MACE-MPA-0 (machine-learned potential) gives Sn6CuAu5 [C2/m] a volume of 23.1 Å³ per atom.
PBEsol gives Bi2SnNa [P4/mmm] a volume of 28.1 Å³ per atom.